Relaxed structures from a DFT study of Re on Si's site at the perfect screw dislocation in Si (Fd-3m)

They can include metastable forms and reference structures, such as a clean host or a free molecule. Learned potentials proposed many of the starting structures, and made any amorphous part.

The host after the guest has left (Si576), relaxed in r2SCAN:
576
Lattice="20.3435 -18.8596 1.9249 19.8426 18.8596 -1.9245 0 0 15.3992" pbc="T T T"
Si 28.893 9.798 -0.943
Si 13.276 9.001 -0.713
Si 26.663 9.048 -0.722
Si 13.274 6.637 -0.639
Si 15.504 9.782 -0.554
Si 24.416 13.002 -0.564
Si 17.764 5.876 -0.464
Si 24.444 5.909 -0.523
Si 19.976 9.036 -0.489
Si 22.199 9.839 -0.527
Si 15.505 12.139 -0.515
Si 22.193 12.198 -0.474
Si 19.983 6.679 -0.448
Si 17.726 12.936 -0.435
Si 17.79 3.522 -0.325
Si 17.709 15.29 -0.294
Si 19.921 16.104 -0.276
Si 26.74 -0.378 0.047
Si 15.729 0.364 -0.037
Si 39.069 0.386 0.024
Si 19.857 18.455 -0.026
Si 32.479 0.242 0.075
Si 5.603 0.445 0.086
Si 13.5 -2.815 0.357
Si 5.494 2.793 0.36
Si 34.522 3.44 0.433
Si 26.913 -2.697 0.459
Si 11.317 -3.708 0.646
Si 28.897 0.362 0.604
Si 32.3 2.601 0.584
Si 7.723 3.526 0.602
Si 11.305 -6.029 0.724
Si 7.717 5.907 0.688
Si 29.149 -6.549 0.765
Si 30.018 6.643 0.865
Si 30.022 9.007 0.933
Si 9.926 9.066 0.927
Si 9.928 6.691 1.024
Si 9.056 -6.7 1.053
Si 31.326 -5.645 1.088
Si 12.148 9.851 1.138
Si 27.776 5.941 1.17
Si 25.55 9.835 1.247
Si 12.202 2.683 1.341
Si 27.777 3.605 1.254
Si 14.408 5.852 1.327
Si 25.548 12.202 1.31
Si 31.415 -3.171 1.368
Si 6.766 -2.667 1.386
Si 16.631 6.648 1.434
Si 23.327 6.698 1.41
Si 16.627 9.005 1.385
Si 23.321 9.056 1.38
Si 18.849 9.804 1.435
Si 14.385 12.93 1.397
Si 4.549 -3.493 1.511
Si 25.572 2.772 1.54
Si 14.422 3.493 1.48
Si 21.105 5.898 1.483
Si 18.844 12.159 1.482
Si 21.062 12.964 1.475
Si 33.688 -2.742 1.63
Si 10.283 -0.552 1.603
Si 18.913 2.733 1.633
Si 21.127 3.541 1.612
Si 21.038 15.318 1.62
Si 25.511 0.42 1.847
Si 16.774 -0.432 1.946
Si 23.34 -0.388 1.907
Si 2.204 0.415 1.919
Si 12.4 0.357 1.877
Si 18.982 0.382 1.892
Si 33.654 -0.412 1.967
Si 6.679 -0.339 2.033
Si 35.827 0.397 1.993
Si 19.166 -16.122 2.196
Si 21.377 -15.305 2.21
Si 21.284 -3.544 2.182
Si 16.824 -2.787 2.175
Si 23.502 -2.73 2.21
Si 21.355 -12.949 2.335
Si 19.085 -6.706 2.329
Si 21.304 -5.897 2.33
Si 14.614 -3.595 2.286
Si 35.695 2.729 2.305
Si 4.367 3.576 2.287
Si 16.88 -12.234 2.387
Si 23.573 -12.142 2.403
Si 16.873 -9.873 2.428
Si 23.572 -9.784 2.428
Si 19.095 -9.064 2.378
Si 14.627 -5.952 2.419
Si 14.656 -13.05 2.487
Si 25.795 -6.613 2.486
Si 28.075 -3.47 2.539
Si 10.152 -2.777 2.513
Si 12.412 -9.106 2.632
Si 25.791 -8.969 2.558
Si 12.414 -6.755 2.634
Si 8.815 2.875 2.648
Si 31.153 3.475 2.613
Si 28.031 -5.835 2.666
Si 31.155 5.839 2.724
Si 8.712 0.567 2.93
Si 28.894 9.813 2.911
Si 32.482 -6.626 3.024
Si 7.936 -5.876 3.043
Si 28.752 0.602 3.013
Si 11.057 5.869 3.018
Si 13.273 9.025 3.113
Si 26.667 9.049 3.146
Si 7.947 -3.504 3.161
Si 28.9 2.903 3.159
Si 11.061 3.498 3.169
Si 13.28 6.658 3.198
Si 26.669 6.687 3.155
Si 30.253 -2.722 3.317
Si 24.44 5.921 3.333
Si 15.506 9.783 3.293
Si 22.195 9.832 3.319
Si 15.502 12.137 3.33
Si 24.413 12.99 3.275
Si 17.755 5.87 3.383
Si 19.976 6.674 3.396
Si 19.972 9.03 3.358
Si 22.19 12.19 3.373
Si 17.725 12.937 3.416
Si 34.773 -3.585 3.516
Si 3.402 -2.723 3.494
Si 15.558 2.704 3.466
Si 17.776 3.513 3.518
Si 24.454 3.568 3.457
Si 36.972 -2.778 3.592
Si 22.242 2.762 3.558
Si 17.727 15.291 3.571
Si 19.931 16.104 3.588
Si 3.245 -0.382 3.835
Si 20.09 -0.406 3.844
Si 26.714 -0.337 3.767
Si 15.597 0.359 3.82
Si 22.278 0.411 3.814
Si 13.374 -0.459 3.924
Si 36.942 -0.43 3.859
Si 5.409 0.434 3.905
Si 32.52 0.364 3.94
Si 39.13 0.388 3.879
Si 19.859 18.453 3.871
Si 22.501 -16.094 4.11
Si 17.946 -3.573 4.111
Si 20.159 -2.759 4.077
Si 18.06 -15.328 4.161
Si 17.968 -5.928 4.247
Si 24.63 -3.489 4.205
Si 13.482 -2.806 4.203
Si 30.383 -0.518 4.242
Si 5.476 2.793 4.212
Si 18.023 -12.978 4.29
Si 24.692 -12.929 4.33
Si 20.24 -12.174 4.271
Si 20.226 -9.82 4.305
Si 22.447 -9.015 4.339
Si 15.752 -6.733 4.331
Si 22.435 -6.658 4.28
Si 26.849 -2.669 4.311
Si 34.537 3.491 4.286
Si 15.757 -9.09 4.369
Si 24.655 -5.848 4.366
Si 32.315 2.685 4.44
Si 13.541 -12.251 4.455
Si 26.913 -12.143 4.495
Si 13.539 -9.897 4.512
Si 26.913 -9.788 4.499
Si 11.254 -3.533 4.458
Si 7.659 3.686 4.49
Si 11.264 -5.91 4.559
Si 7.67 6.005 4.557
Si 29.141 -9.033 4.737
Si 29.149 -6.676 4.652
Si 30.018 6.646 4.714
Si 9.93 9.025 4.794
Si 30.02 9.008 4.78
Si 9.05 -6.68 4.91
Si 9.922 6.67 4.878
Si 31.402 -6.014 4.987
Si 12.169 9.75 5.033
Si 31.434 -3.702 5.095
Si 27.792 5.905 5.061
Si 25.537 9.855 5.095
Si 6.776 -2.701 5.208
Si 12.211 2.657 5.219
Si 27.791 3.547 5.172
Si 14.401 5.853 5.176
Si 16.626 9 5.236
Si 23.314 9.061 5.231
Si 25.536 12.211 5.162
Si 14.428 3.485 5.335
Si 21.095 5.905 5.332
Si 16.631 6.642 5.286
Si 23.315 6.705 5.26
Si 18.851 9.801 5.285
Si 18.846 12.158 5.332
Si 14.389 12.906 5.255
Si 21.068 12.964 5.325
Si 4.556 -3.511 5.35
Si 33.615 -2.81 5.42
Si 25.566 2.79 5.393
Si 8.691 0.534 5.452
Si 18.9 2.737 5.477
Si 21.112 3.55 5.457
Si 21.053 15.321 5.474
Si 6.574 -0.375 5.739
Si 16.766 -0.433 5.747
Si 18.954 0.385 5.715
Si 25.624 0.445 5.679
Si 33.672 -0.456 5.769
Si 23.416 -0.374 5.756
Si 2.216 0.411 5.83
Si 35.839 0.359 5.816
Si 12.299 0.328 5.872
Si 19.183 -16.122 6.049
Si 21.273 -3.535 6.038
Si 16.811 -2.785 6.009
Si 21.391 -15.313 6.061
Si 14.605 -3.598 6.127
Si 23.486 -2.72 6.072
Si 35.686 2.699 6.141
Si 4.364 3.571 6.146
Si 21.361 -12.958 6.186
Si 16.89 -12.213 6.239
Si 19.099 -9.054 6.23
Si 19.085 -6.698 6.183
Si 21.303 -5.891 6.181
Si 14.669 -13.015 6.346
Si 23.578 -12.155 6.255
Si 16.878 -9.858 6.281
Si 23.566 -9.8 6.278
Si 25.779 -6.655 6.327
Si 14.627 -5.953 6.259
Si 27.995 -3.509 6.347
Si 25.791 -9.016 6.401
Si 12.406 -6.739 6.437
Si 8.822 2.759 6.359
Si 12.407 -9.097 6.455
Si 28.004 -5.872 6.502
Si 10.164 -2.886 6.507
Si 31.126 3.473 6.471
Si 31.137 5.841 6.579
Si 30.372 -0.584 6.716
Si 10.267 -0.578 6.78
Si 28.892 9.807 6.761
Si 32.525 -6.773 6.949
Si 7.92 -5.872 6.903
Si 30.243 -2.898 6.878
Si 11.042 5.853 6.873
Si 7.919 -3.504 7.041
Si 11.03 3.485 6.998
Si 26.647 6.729 6.987
Si 13.282 8.975 7.001
Si 26.656 9.073 6.987
Si 28.906 2.762 7.088
Si 13.278 6.62 7.067
Si 15.506 9.771 7.148
Si 24.419 12.995 7.138
Si 17.762 5.877 7.238
Si 24.431 5.931 7.179
Si 19.975 9.035 7.214
Si 22.199 9.837 7.176
Si 15.505 12.127 7.187
Si 22.193 12.195 7.229
Si 34.734 -3.6 7.331
Si 3.425 -2.728 7.343
Si 15.576 2.716 7.327
Si 24.436 3.579 7.304
Si 19.983 6.679 7.254
Si 17.724 12.93 7.268
Si 36.939 -2.79 7.434
Si 22.225 2.769 7.401
Si 17.79 3.523 7.377
Si 17.707 15.284 7.413
Si 19.918 16.1 7.43
Si 32.397 0.307 7.641
Si 22.246 0.417 7.625
Si 3.384 -0.383 7.703
Si 13.568 -0.45 7.745
Si 20.049 -0.404 7.675
Si 26.624 -0.38 7.688
Si 36.872 -0.443 7.729
Si 15.731 0.371 7.666
Si 39.063 0.379 7.74
Si 19.848 18.451 7.687
Si 5.605 0.439 7.792
Si 20.121 -2.756 7.916
Si 28.739 0.534 7.949
Si 22.497 -16.095 7.976
Si 18.051 -15.342 8.006
Si 17.918 -3.569 7.955
Si 24.612 -3.515 8.047
Si 18.017 -12.989 8.137
Si 20.234 -12.184 8.118
Si 22.423 -6.671 8.128
Si 17.955 -5.926 8.097
Si 13.503 -2.812 8.056
Si 5.491 2.785 8.064
Si 34.526 3.461 8.119
Si 24.691 -12.933 8.192
Si 20.22 -9.83 8.153
Si 15.749 -9.088 8.221
Si 22.439 -9.026 8.187
Si 15.739 -6.731 8.183
Si 24.643 -5.871 8.207
Si 26.831 -2.711 8.168
Si 32.307 2.636 8.249
Si 13.526 -12.237 8.308
Si 11.319 -3.705 8.345
Si 7.721 3.514 8.307
Si 26.905 -12.133 8.394
Si 13.523 -9.873 8.361
Si 26.904 -9.785 8.376
Si 11.307 -6.026 8.424
Si 7.712 5.889 8.395
Si 29.136 -6.685 8.491
Si 29.139 -9.042 8.588
Si 30.015 6.655 8.57
Si 9.923 9.027 8.649
Si 30.023 9.015 8.637
Si 9.925 6.663 8.736
Si 9.057 -6.693 8.754
Si 31.376 -5.981 8.812
Si 31.406 -3.647 8.786
Si 27.764 5.986 8.891
Si 12.155 9.78 8.881
Si 12.203 2.684 9.046
Si 27.754 3.666 8.975
Si 14.406 5.858 9.043
Si 25.551 9.837 8.963
Si 25.549 12.203 9.018
Si 6.769 -2.67 9.089
Si 16.632 6.648 9.139
Si 23.326 6.702 9.121
Si 16.626 9.004 9.092
Si 23.321 9.058 9.087
Si 18.849 9.804 9.139
Si 14.377 12.909 9.1
Si 4.554 -3.499 9.216
Si 33.583 -2.825 9.242
Si 25.556 2.796 9.226
Si 14.423 3.496 9.19
Si 21.105 5.9 9.189
Si 18.842 12.159 9.186
Si 21.061 12.963 9.177
Si 10.286 -0.55 9.304
Si 18.914 2.735 9.338
Si 21.128 3.544 9.322
Si 21.035 15.317 9.324
Si 25.457 0.443 9.515
Si 33.45 -0.485 9.591
Si 23.298 -0.381 9.595
Si 2.198 0.412 9.626
Si 12.403 0.358 9.58
Si 18.981 0.385 9.605
Si 16.774 -0.429 9.652
Si 6.684 -0.342 9.737
Si 35.681 0.338 9.658
Si 19.161 -16.129 9.903
Si 21.372 -15.313 9.915
Si 21.228 -3.549 9.868
Si 16.825 -2.784 9.878
Si 23.419 -2.728 9.881
Si 21.347 -12.958 10.038
Si 19.075 -6.71 10.028
Si 21.29 -5.902 10.027
Si 14.615 -3.592 9.988
Si 35.649 2.684 9.994
Si 4.364 3.575 9.99
Si 16.881 -12.229 10.085
Si 23.564 -12.155 10.105
Si 16.871 -9.871 10.129
Si 23.557 -9.8 10.129
Si 19.091 -9.066 10.078
Si 14.628 -5.949 10.121
Si 14.658 -13.036 10.183
Si 25.766 -6.646 10.175
Si 27.996 -3.528 10.182
Si 10.156 -2.776 10.215
Si 12.413 -9.1 10.335
Si 25.775 -8.995 10.255
Si 12.415 -6.75 10.336
Si 27.997 -5.883 10.343
Si 31.15 3.454 10.287
Si 28.747 0.518 10.422
Si 8.816 2.873 10.353
Si 31.151 5.822 10.419
Si 30.275 -2.927 10.62
Si 8.716 0.566 10.635
Si 28.897 9.81 10.619
Si 7.938 -5.876 10.748
Si 11.059 5.865 10.733
Si 32.496 -6.726 10.797
Si 28.911 2.811 10.805
Si 7.952 -3.505 10.864
Si 11.062 3.495 10.878
Si 13.279 6.659 10.926
Si 26.677 6.68 10.889
Si 13.27 9.028 10.862
Si 26.671 9.045 10.866
Si 24.446 5.917 11.041
Si 15.504 9.789 11.001
Si 22.195 9.833 11.025
Si 15.497 12.144 11.039
Si 24.413 12.992 10.979
Si 17.756 5.87 11.087
Si 19.977 6.674 11.102
Si 19.973 9.031 11.062
Si 22.191 12.19 11.076
Si 17.719 12.942 11.118
Si 34.703 -3.599 11.176
Si 3.401 -2.724 11.197
Si 15.561 2.703 11.171
Si 17.779 3.513 11.224
Si 24.468 3.563 11.169
Si 36.918 -2.791 11.275
Si 22.253 2.76 11.267
Si 17.695 15.297 11.261
Si 19.909 16.107 11.281
Si 26.715 -0.334 11.367
Si 30.292 -0.794 11.546
Si 3.25 -0.382 11.535
Si 36.855 -0.44 11.534
Si 15.599 0.358 11.527
Si 22.301 0.41 11.535
Si 19.843 18.458 11.55
Si 13.375 -0.459 11.629
Si 20.105 -0.405 11.557
Si 32.392 0.271 11.639
Si 5.413 0.438 11.606
Si 39.07 0.378 11.567
Si 22.498 -16.097 11.814
Si 17.944 -3.573 11.818
Si 24.535 -3.507 11.84
Si 20.155 -2.759 11.788
Si 18.026 -15.359 11.86
Si 13.487 -2.806 11.907
Si 26.71 -2.668 11.886
Si 5.48 2.799 11.914
Si 18.003 -13.002 11.99
Si 24.69 -12.93 12.033
Si 20.223 -12.19 11.973
Si 20.214 -9.834 12.006
Si 22.434 -9.026 12.039
Si 15.75 -6.736 12.033
Si 22.418 -6.671 11.977
Si 17.967 -5.93 11.95
Si 24.634 -5.857 12.05
Si 34.496 3.445 11.979
Si 15.753 -9.094 12.07
Si 32.268 2.62 12.123
Si 13.535 -12.26 12.153
Si 26.911 -12.143 12.197
Si 13.536 -9.904 12.213
Si 26.908 -9.788 12.199
Si 11.258 -3.534 12.161
Si 7.663 3.695 12.192
Si 29.124 -6.673 12.339
Si 11.266 -5.91 12.262
Si 7.674 6.017 12.259
Si 29.133 -9.029 12.439
Si 30.027 6.617 12.416
Si 30.022 8.988 12.482
Si 9.928 9.056 12.498
Si 9.053 -6.682 12.614
Si 31.37 -3.645 12.628
Si 9.923 6.692 12.582
Si 31.356 -5.97 12.693
Si 27.825 5.818 12.765
Si 12.144 9.839 12.756
Si 25.537 9.856 12.802
Si 6.777 -2.699 12.908
Si 12.213 2.655 12.922
Si 27.858 3.417 12.889
Si 14.405 5.847 12.886
Si 16.627 9.005 12.938
Si 23.317 9.056 12.934
Si 25.536 12.213 12.866
Si 14.43 3.48 13.041
Si 21.1 5.9 13.035
Si 16.631 6.645 12.988
Si 23.319 6.698 12.966
Si 18.851 9.805 12.985
Si 18.846 12.163 13.03
Si 14.38 12.929 12.96
Si 21.067 12.969 13.023
Si 4.557 -3.509 13.052
Si 33.566 -2.832 13.107
Si 25.601 2.763 13.096
Si 8.693 0.537 13.155
Si 18.908 2.733 13.181
Si 21.122 3.545 13.164
Si 21.046 15.326 13.165
Si 6.577 -0.373 13.438
Si 18.965 0.381 13.425
Si 25.735 0.425 13.381
Si 29.887 -2.104 13.528
Si 33.587 -0.492 13.476
Si 16.775 -0.438 13.452
Si 23.493 -0.382 13.463
Si 35.77 0.342 13.513
Si 2.206 0.417 13.518
Si 12.297 0.326 13.574
Si 19.165 -16.13 13.746
Si 21.287 -3.535 13.745
Si 16.818 -2.789 13.718
Si 21.379 -15.314 13.76
Si 14.609 -3.601 13.833
Si 23.509 -2.727 13.775
Si 35.662 2.684 13.839
Si 4.369 3.587 13.842
Si 21.36 -12.956 13.885
Si 16.872 -12.234 13.938
Si 19.092 -9.061 13.932
Si 19.086 -6.703 13.884
Si 21.306 -5.892 13.884
Si 27.895 -3.353 13.851
Si 14.649 -13.049 14.042
Si 23.58 -12.142 13.954
Si 16.871 -9.872 13.981
Si 23.576 -9.78 13.977
Si 25.799 -6.599 14.015
Si 14.627 -5.958 13.962
Si 25.805 -8.973 14.095
Si 12.406 -6.746 14.139
Si 8.824 2.763 14.058
Si 12.406 -9.107 14.157
Si 28.021 -5.745 14.152
Si 10.163 -2.886 14.206
Si 31.141 3.422 14.179
Si 31.141 5.805 14.285
Si 10.265 -0.578 14.481
Si 7.92 -5.872 14.604
Si 11.042 5.862 14.569
Si 32.478 -6.644 14.685
Si 7.918 -3.504 14.741
Si 11.03 3.491 14.697
Si 26.665 6.693 14.67
Si 28.991 2.579 14.838
Si 34.699 -3.582 15.044
Si 3.42 -2.721 15.036
Si 15.579 2.708 15.024
Si 24.461 3.554 15.006
Si 36.917 -2.782 15.134
Si 22.244 2.757 15.102
Si 22.293 0.403 15.325
Si 13.566 -0.454 15.444
Si 3.38 -0.376 15.391
Si 20.082 -0.408 15.375
Si 36.878 -0.432 15.409
Si 30.617 -1.207 15.518
Si 20.149 -2.76 15.631
Si 22.5 -16.087 15.67
Si 18.033 -15.352 15.704
Si 17.937 -3.57 15.663
Si 24.676 -3.51 15.749
Si 18.01 -12.997 15.835
Si 20.23 -12.185 15.816
Si 22.438 -6.664 15.829
Si 17.959 -5.928 15.799
Si 24.703 -12.912 15.89
Si 20.223 -9.829 15.852
Si 15.747 -9.096 15.921
Si 22.444 -9.02 15.886
Si 15.741 -6.736 15.883
Si 24.662 -5.86 15.911
Si 13.524 -12.258 16.009
Si 26.918 -12.094 16.09
Si 13.521 -9.888 16.061
Si 26.925 -9.732 16.07
Si 29.156 -8.944 16.273
